Simulation summary

Within HSE06 with independent particles, at 589 nm, LuY(BO3)2 (space group R-3) (wavelength: 589) is found to have a HSE06 refractive index at 589 nm (for photon energies below the direct gap) of 1.75 and a HSE06 birefringence at 589 nm (if below the direct band gap) of 0.051. triclinic lead lanthanum oxide Pb4La2O7 (space group P-1, triclinic) (wavelength: 589) was studied in HSE06 with independent particles, at 589 nm, where its HSE06 refractive index at 589 nm (for photon energies below the direct gap) equals 2.17 and its HSE06 birefringence at 589 nm (if below the direct band gap) equals 0.092.